Q: What does r2SCAN with a full core hole give for an O atom (neighbours Ga at 1.84 Å (which has 4 O), Ga at 1.90 Å (4 O), In at 2.14 Å (5 O); 2.1 Å from the defect) at an O vacancy (charge +2; the missing O was bonded to 1 In, 2 Ga and 1 Zn; nearest metals In at 1.9 Å, Ga at 2.2 Å, Zn at 2.2 Å, Ga at 2.3 Å and Zn at 2.9 Å) in amorphous In-Ga-Zn oxide (In:Ga:Zn = 2:1:1) (remark: such values missed their lab check; a learned potential made the glass)?
A: The oxygen K-edge absorption threshold shift ΔE relative to the same atom in the absence of the defect is -0.22 eV and the O K-edge XAS centroid shift vs. the same atom in the defect-free structure is -0.10 eV.

Q: What does RPBE on r2SCAN geometries give for one impact of a neutral 35 eV Ar atom on reconstructed amorphous SiO2 with F (incident along the normal, aimed at a point 0.1 Å from the highest Si atom, on a line that passes 0.89 Å from F 0.8 Å above the top and 0.10 Å from Si 0.4 Å below the top, slab at 0 K) (remark: not checked against measurements; one trajectory, not a mean; a learned potential made the glass)?
A: The E_final − E_initial (relaxed slab + outgoing species at rest vs. untouched slab + free projectile) is 3.66 eV.

Q: What does r2SCAN give for the (C_O–Y_Zr) defect complex in hafnium zirconate (HfZrO4) (space group Pc) (polar orthorhombic phase, Hf and Zr in alternate (001) planes, charge +1, on the O site with 2 Zr at 2.04 to 2.16 Å and 1 Hf at 2.13 Å) (remark: such values missed their lab check)?
A: The initial-state chemical shift of the oxygen 1s binding energy for one atom 4.4 Å from the centre of the defect, referenced to the perfect lattice is 0.36 eV and the initial-state chemical shift of the oxygen 1s binding energy for one atom 4.9 Å from the centre of the defect, referenced to the perfect lattice is 0.46 eV.

Task: estimate the HISS result for N on O's site with added H near the interface of amorphous Al2O3 on amorphous In3GaZn2O8 (2.4 Å into the amorphous In3GaZn2O8 from interface 1) (remark: one site in one model; includes a wider rearrangement of the stack; its depth differs with its charge; the passivant doesn't stay bonded at the defect; not checked against measurements).
Answer: passivation energy with respect to molecular H2 for EF at midgap of amorphous In3GaZn2O8 (exothermic < 0) -0.93 eV

Q: What does RPBE at r2SCAN's lattice give for the (S_N–Va_N) defect complex in hexagonal gallium mononitride (charge +1, C1 symmetry)?
A: The average distance between the defect S atom and 4 neighboring Ga atoms is 2.280 Å.

Task: estimate the B2GP-PLYP-D3(BJ)//ωB97X-D3(BJ) result for the gas-phase dissociative electron attachment e⁻ + Hf(OMe)4(thf) → Hf(OMe)3(thf) + OCH3⁻ (thf: tetrahydrofuran) (remark: not checked against measurements).
Answer: thermochemical onset at 0 K 3.68 eV

Task: estimate the r2SCAN+rVV10 result for the reaction Ge-S + HBr → Ge-Br + H-S of one molecule with one Ge-S bond in a-GeS2 (at one 2.22 Å bond picked as typical, with the attacked Ge bonded to 4 S, and the leaving S to 2 Ge at an angle of 106° to the bond) (remark: barely checked against measurements; a learned potential made the glass; probably about 0.2 eV too low, to judge by coupled cluster on molecules; the highest of 2 saddles).
Answer: transition-state energy relative to the gas-phase molecule and pristine glass 0.65 eV and reaction barrier measured from the molecule's most stable state beside the bond 0.99 eV

Task: estimate the ωB97M-V//ωB97X-D3(BJ) result for the gas-phase dissociation Co(EtCp)F → Co(EtCp) + F (remark: not checked against measurements).
Answer: dissociation energy at 0 K 5.41 eV

Q: What does rev-vdW-DF2 give for CH2CHCH(ads) → CHCHCH(ads) + H(ads) on Al/Cu-terminated θ-CuAl2(101) (remark: this method missed its lab check; the surface itself rearranges)?
A: The Ea from the adsorbed reactant is 1.17 eV.

Task: estimate the DD-r2SCAN result for the Pt_Al defect in α-aluminum(III) oxide (in its lowest form at each charge) (remark: the supercell may bias an open shell's anisotropy; not checked against measurements).
Answer: algebraically smallest eigenvalue of Pij, the elastic dipole tensor, in the 0 charge state (positive if the crystal expands) 11.9 eV, intermediate principal elastic dipole component, charge 0 (sign convention: positive = expansive) 13.3 eV and largest principal value of the elastic dipole tensor in charge state 0 (positive for lattice expansion) 21.1 eV

Task: estimate the PBEsol result for the band of the antisymmetric deformation of CH3 bonded to Pt (6 modes per cell) at the reacting site after the step Pt(MeCp)Me3 → C9H15Pt* + H* (Pt(MeCp)Me3 dissociates at a C-H bond of the ring's methyl) on p(2×2)-O on Ir(111) at a quarter monolayer in fcc hollows (1.0 nm² cell) (remark: such values missed their lab check in r2SCAN+rVV10; the product may have lower forms).
Answer: ω_harm (intensity-weighted mean) 1389 cm⁻¹

Q: What does PBEsol give for hexagonal carborundum (SiC) (space group P63mc) (wurtzite structure, in shear on (0001) along [2-1-10], other stresses relaxed) (remark: not checked against measurements)?
A: The γ_eng at τ_peak is 31.5 %.

Task: estimate the ωB97M-V/C-PCM//B3LYP-D4 result for the aqueous Hf(OH)3-OHf(OH)3 + HF2⁻ reaction (Hf–O cleavage, HfO2 cluster model) (3 further explicit waters, etchant at 1 mol/L, a path on which the metal first binds the new group) (remark: this method missed its lab check; the change with temperature is unreliable; the metal has fewer neighbors than in many solids, so may react far more easily than its film; the metal may hold too few waters; ωB97M-V's barriers on metals are below measured ones; forms with a further bridge, which can be much lower, were left out).
Answer: base-10 logarithm of the per-bond Eyring rate in s⁻¹ at 80 °C and an etchant concentration of 1 mol L⁻¹ 2.8

Q: What does r2SCAN ΔSCF on r2SCAN+rVV10 geometries give for an N atom (bonded to 2 C and Hf; accepting an H bond from O; one of 3 alike) of intact adsorbed Hf(NMe2)4 on AlN(0001) with three OH and one H2O per four outermost Al atoms, one on each (coverage 1.00 per nm²) (remark: its lab check passed, but had no case like this; the slab has an unscreened polarization field; the surface is metastable, as it has a lower form; the slab's own field lowers the top's lines by roughly 0.55 eV against the substrate's; at best metastable, as a reacted form is lower)?
A: The binding energy Eb of the nitrogen 1s level with respect to the vacuum level of the surface without adsorbates (calibrated to one measured line) is 402.58 eV, the N 1s binding energy shift relative to the substrate peak is 0.79 eV and the N 1s BE shift from the substrate line (initial-state part only) is 0.26 eV.

Task: estimate the optB88-vdW on rev-vdW-DF2 geometries result for an ordered monolayer of the phosphonic acid C18H39O3P (R-PO(OH)2 → RPO3H* + ½ H2, R = octadecyl) on pristine Co(0001) (3.81 molecules per nm², 1 per cell) (remark: not checked against measurements; uncertain by about 0.2 μB).
Answer: coating-induced spin moment change of the ferromagnetic slab 0.0 μB per molecule

Q: What does BEEF-vdW on rev-vdW-DF2 geometries give for an ordered monolayer of the phosphonic acid C10H6F17O3P (R-PO(OH)2 → RPO3H* + H*, R = 1H,1H,2H,2H-perfluorodecyl, H* on a surface anion) on pristine MgO(100) (2.84 molecules per nm², 1 per cell) (remark: this kind of calculation missed its lab check; such changes were mostly too negative)?
A: The Φ_coated − Φ_uncoated (step in E_vac at zero band bending) is 1.23 eV.